First-principles data

| crystal | symmetry | system | method | remark | result |
|---|---|---|---|---|---|
| bare amorphous InGaZnO4 | - | etch step *In + *OH + HF(g) → *In-F + H2O(g) (HF turning OH into H2O, with its F going to In; once the site has reacted with 1 HF), 1.16 nm² cell | transition-state theory on RPBE//r²SCAN+rVV10 | not checked against measurements; one patch of a glass that a learned potential made; the products lie above the transition state | log10 of the rate of crossing the barrier in s⁻¹ (from the gas at 1 Torr, per free site, 25 °C) 0.7; log10 of the rate of crossing the barrier in s⁻¹ (from the gas at 1 Torr, per free site, 250 °C) 1.3; log10 of the rate of crossing the barrier in s⁻¹ (from the gas at 1 Torr, per free site, 600 °C) 1.7; log10 of the rate constant of crossing the barrier in s⁻¹ (from the adsorbed state, 25 °C) 8.2 |
| HfSiO4 (amorphous) | - | reaction Si-O + H2O → Si-OH + H-O of one molecule with one Si-O bond, one bond chosen for product stability, 1.68 Å long, coordination 4 O at the attacked Si and 2 Si at the leaving O, angle at that O 130° | PBE0-D3(BJ) on r²SCAN+rVV10 geometries | barely checked against measurements; a learned potential made the glass; other bonds change too; probably about 0.2 eV too low, to judge by coupled cluster on molecules; the search is unsure in glasses with a metal | transition-state energy (relative to the free gas and the empty glass) 2.05 eV |
| gas-phase conversion of TaCl5 to Ta(SiCl3)Cl4 via silylation by SiHCl3 with release of HCl | - | - | ωB97X-D3(BJ) | - | activation entropy at 298 K and 1 bar (from separated reactants, singlet path) -175.1 J/(mol K); zero-point contribution to the activation enthalpy (from separated reactants, singlet path) -4.7 kJ/mol |
| a-Si3N4 slab terminated by NH2 (4.3 nm⁻²) and NH (4.3 nm⁻²) | - | reaction N-H* + Hf(OiPr)4 → N-Hf(OiPr)3* + iPrOH (Hf(OiPr)4 = tetraisopropoxohafnium), 2.33 nm² slab cell, gas phase at 10 Pa | transition-state theory on r²SCAN+rVV10 | this method missed its lab check on sticking probabilities; its edge-sharing tetrahedra may be unusually reactive; one patch of a glass that a learned potential made; the slab has a lower form | log10 of the net rate per site in s⁻¹, ignoring competing reactions (150 °C) 3.1; log10 of the net rate per site in s⁻¹, ignoring competing reactions (250 °C) 4.0; log10 of the net rate per site in s⁻¹, ignoring competing reactions (350 °C) 3.5; log10 of the net rate per site in s⁻¹, ignoring competing reactions (450 °C) 2.3 |
| dissociation of SnCl2Br2⁻ into SnClBr2⁻ and Cl in the gas phase | - | - | ωB97M-V//ωB97X-D3(BJ) | not checked against measurements | dissociation energy at 0 K 2.03 eV |
| SiOₓ (amorphous, x = 1.5, cell formula Si44O66) | - | reaction Si-Si + NH3 → Si-NH2 + H-Si of one molecule with one Si-Si bond, at one 2.42 Å bond picked for a low transition state, with the attacked Si bonded to 2 O and 2 Si, and the leaving Si to 2 O and 2 Si at angles of 102°, 111° and 117° to the bond, with the molecule beside it, before it reacts | r²SCAN+rVV10 | the glass is a bond-switching model | distance from the attacked Si to the leaving Si 2.44 Å; distance from the attacked Si to the molecule's N 2.06 Å; distance from the molecule's N to the transferred H 1.02 Å; distance from the leaving Si to the transferred H 3.06 Å |
| the reaction Ru(cyclo[CH2CHCHCHCHCH])(C6H6)* → Ru(C6H6)* + cyclo[CH2CHCHCHCHCH]* on Ru/Si-terminated CsCl-type RuSi(110) | - | - | optB88-vdW//rev-vdW-DF2 | the same calculation in rev-vdW-DF2 missed its lab check | activation barrier from the adsorbed reactant 0.94 eV |
| the gas-phase reaction La(NHMe)3 → LaH(NHMe)2 + HN=CH2 | - | - | ωB97M(2)//PBE0-D3(BJ) | not checked against measurements | reaction enthalpy at 298 K 203.2 kJ/mol |
| α-cristobalite SiO2(101) with 4.9 single silanols per nm² | - | Ta atom (in Cl3HOTa; bonded to O and 3 Cl, and to 2 O of the surface) of the adsorbed product of the step O-TaCl4* + H2O → O-TaCl3(OH)* + HCl (earlier: TaCl5 binds at O-H and loses Cl as HCl), coverage 0.61 per nm² | PBEsol ΔSCF on r²SCAN+rVV10 geometries | its lab check passed, but had no case like this; its calibration, in a metal, may not carry over; the product may have lower forms; less sure for a transition metal in a compound | core-level Ta 4f7/2 binding energy (from the vacuum level of the adsorbate-free surface, calibrated to one measured line) 32.58 eV |
| monoclinic ordered In0.125Al0.875N | Cm | Si dopant on an Al site (Si_Al), chemically ordered alloy, 4b site, 4 N neighbors, mean bond length 1.89 Å | DD-RSH-CAM | this method missed its lab check | highest stable charge 1 e; lowest stable charge 0.00 e |
| the gas-phase abstraction SiH2Cl2 + H → SiHCl2 + H2 | - | - | transition-state theory with Eckart tunneling on PBE0-D3(BJ)//ωB97X-D3(BJ) | - | log10 of the rate constant in cm³ molecule⁻¹ s⁻¹ (100 °C, high-pressure limit) -10.5; log10 of the rate constant in cm³ molecule⁻¹ s⁻¹ (200 °C, high-pressure limit) -10.4; log10 of the rate constant in cm³ molecule⁻¹ s⁻¹ (300 °C, high-pressure limit) -10.3; log10 of the rate constant in cm³ molecule⁻¹ s⁻¹ (400 °C, high-pressure limit) -10.2 |
| free-standing defect-free h-BN monolayer with one Ag adatom, at 6% biaxial tensile strain | - | initial adsorption site, periodic layer of 72 atoms per supercell | r²SCAN+rVV10 | - | highest filled level relative to the vacuum (on the atom's side) -4.49 eV; lowest empty level relative to the vacuum (on the atom's side) -3.26 eV |
| the gas-phase dissociative ionization e⁻ + Ni(MeCp) → Ni + MeCp⁺ + 2 e⁻ | - | - | ωB97M-V//ωB97X-D3(BJ) | not checked against measurements; unsure, as CCSD(T) disagrees; a ground state's spin is unsure | thermochemical threshold energy at 0 K 10.79 eV |
| a-InGaZnO (In:Ga:Zn = 2:1:1) | - | O atom (bonded to 3 In and 1 Zn; 3.17 Å from the defect) at an O vacancy (charge 0; the missing O was bonded to 3 In and 1 Zn; nearest metals In at 1.8 Å, In at 2.0 Å, Zn at 2.1 Å, In at 2.6 Å and Ga at 3.3 Å) | r2SCAN meta-GGA | such values missed their lab check; a learned potential made the glass | quadrupole coupling C_Q of ¹⁷O 2.23 MHz; field-gradient asymmetry η 0.35 |
| amorphous In-Ga-Zn oxide (In:Ga:Zn = 2:2:1) | - | Ga atom (bonded to 4 O; 3.49 Å from the defect) at interstitial H (charge +1; as a hydroxyl; nearest metals Ga at 2.3 Å, Ga at 2.5 Å, Ga at 2.6 Å, In at 2.7 Å and In at 3.5 Å) | r2SCAN meta-GGA | not checked against measurements; a learned potential made the glass; includes a lasting rearrangement of the glass; without the cell's charged background, about 0.2 eV higher per unit of positive charge; with the core hole its sign may differ | initial-state Ga 1s binding-energy shift (relative to its element's mean in the defect-free film) -0.04 eV; initial-state Ga 1s binding-energy shift (relative to the same atom without the defect) 0.02 eV |
| crystalline HfO2 | P21/c | etch reaction HfO2(s) + 4 Hhfac(g) → Hf(hfac)4(g) + 2 H2O(g) | HSE06-D3(BJ)//r²SCAN+rVV10 | only r2SCAN+rVV10 has a lab check's verdict | overall reaction energy per atom removed -0.27 eV |
| ferroelectric LiNbO3 | - | W interstitial (W_i) | r2SCAN meta-GGA | the spin is unsure; a lower state may be missing | unpaired electrons (charge 0) 0.0 |
| a Si dangling bond (backed by two C and one N) near the interface of nitrided SiO2 on 4H-SiC(11-20) | - | 0.6 Å into the 4H-SiC from interface 2, total charge 0, reaction: Si• + H2 → Si-H + H | RPBE | one path at one site in one model; the end was held apart, and is no minimum; the same calculation in HSE06 missed its lab check | energy of the final state relative to the neutral dangling bond alone and H2 in the gas 1.34 eV |
| Co(0001) (clean surface) | - | ordered monolayer of the amine C12H27N (R-NH2 → RNH2*, R = dodecyl) | BEEF-vdW on rev-vdW-DF2 geometries | not checked against measurements; a small difference, which magnifies errors | reaction energy per added molecule (on going from 3.81 to 4.76 per nm², negative if favourable) -2.0 eV; reaction energy per added molecule (on going from 4.76 to 5.44 per nm², negative if favourable) -0.3 eV |
| isolated Ag atom on unsupported graphene with a 21.8° tilt GB made up of five- and seven-membered rings | - | - | RPBE on r²SCAN+rVV10 geometries | the same calculation in r2SCAN+rVV10 missed its lab check | binding energy (at its deepest site, against the free atom, positive if bound) -0.15 eV; energy relative to the free atom (at the transition state for passing through) 7.63 eV; energy relative to an adatom on the pristine sheet (at its deepest site) -0.09 eV; energy relative to an adatom on the pristine sheet (at the transition state for passing through) 7.38 eV |
| HfCp2Me2 adsorbed on Si(100)-(2×1), with one OH and one H on each dimer, and every OH on the same side of the row | - | associative (non-dissociative) adsorption at 0.85 nm⁻² | r²SCAN+rVV10 | not checked against measurements | adsorption energy (negative if bound) -0.77 eV |
| reaction 3 Ir(CH2CHCH2)(CO)3(g) + 15 SiH2I2(g) → Ir3Si5(s) + 10 SiHI3(g) + 3 CH3CHCH2(g) + 9 CO(g) + 17/2 H2(g) | - | - | r²SCAN+rVV10//rev-vdW-DF2 | this method missed its lab check, putting depositions too far uphill | electronic reaction energy -1.66 eV; reaction free energy with each gas at 1 bar (200 °C) -9.13 eV; reaction free energy with each gas at 1 bar (300 °C) -10.57 eV; reaction free energy with each gas at 1 bar (400 °C) -12.01 eV |
| gas-phase dissociation BCl2(NHMe)⁺ → BCl(NHMe)⁺ + Cl | - | - | ωB97M-V//ωB97X-D3(BJ) | not checked against measurements | dissociation energy at 0 K 2.06 eV |
| Al-doped rutile TiO2 with 2 Al replacing Ti and 1 O vacancy per 8 formula units | - | lowest-energy configuration found, (100) film coherently strained to RuO2, space group P1 | DFT (PBEsol) | not checked against measurements; functionals give different space groups | lowest zone-center optical phonon (23-atom cell, no LO-TO splitting) 57 cm-1; highest zone-center optical phonon (23-atom cell, no LO-TO splitting) 844 cm-1 |